DFT results

Task: estimate the DFT (PBE) result for Ti2Ag (I4/mmm) (on the lattice of Zr2Ag).
Answer: average vF 3.029 10⁵ m/s

Task: estimate the DFT (PBEsol) result for Sn (Pm-3m).
Answer: average vF 13.35 10⁵ m/s

Q: What does DFT (PBE) give for SrFe3Sn6 (Cmcm)?
A: The ΔHf is -0.12 eV atom⁻¹.

Task: estimate the PBE+U result for Sr2CoNi2F10 (C2/m).
Answer: volume per atom 13.0 Å³ per atom